Calculated properties

Compound, Space group, Method, Result
Co4AgRuAl4, P2/m, SevenNet-0 (machine-learned potential), Hill shear modulus 35.71 GPa; Young's modulus (Voigt–Reuss–Hill average) 99.72 GPa; ω_max(Γ) of the simulation cell 371.7 cm⁻¹; alloy formation enthalpy from the R-3m parent compounds Co2AgAl2 and Co2RuAl2 10.67 meV atom⁻¹; ν (Hill average) 0.396; longitudinal acoustic velocity (polycrystalline average) 5.555 km/s
TlRbHgTe, F-43m, SevenNet-0+D3(BJ) (machine-learned potential), Hill shear modulus 4.89 GPa; Young's modulus (Voigt–Reuss–Hill average) 13.74 GPa; elastic stiffness constant C11 28.53 GPa; elastic stiffness constant C12 21.80 GPa; elastic stiffness constant C44 6.28 GPa; ν (Hill average) 0.405
Y3RuAu2, P4/mmm, SevenNet-0 (machine-learned potential), Hill shear modulus 22.35 GPa; Young's modulus (Voigt–Reuss–Hill average) 62.38 GPa; elastic stiffness constant C11 131.7 GPa; elastic stiffness constant C12 84.22 GPa; elastic stiffness constant C13 84.46 GPa; elastic stiffness constant C33 127.7 GPa
Tl2PdHgBr6, C2/m, GGA-PBEsol, Hill shear modulus 5.92 GPa; Young's modulus (Voigt–Reuss–Hill average) 15.65 GPa; ν (Hill average) 0.321; longitudinal acoustic velocity (polycrystalline average) 1.881 km/s; aggregate shear-wave velocity V_S 0.965 km/s